| crystal | space group | functional | CBM effective mass [m_e] |
|---|---|---|---|
| monoclinic Cd₂O₅Te | No. 15 | r2SCAN | 0.23 |
| Cs2Zr7CI18 | R-3 | r²SCAN+rVV10 | 4.10 |
| monoclinic BiNbO₄ | No. 15 | r2SCAN | 1.50 |
| monoclinic As₆Er₂Sr₃U | No. 12 | r²SCAN+rVV10 | 22.00 |